Computed values

formula & symmetry & functional & mixing energy relative to Ta$_{2}$O$_{5}$ and Nb$_{2}$O$_{5}$ in the Pbam structure [meV per atom] \\
\hline
TaNbO5 & Pmc21 & r²SCAN & 1.397 \\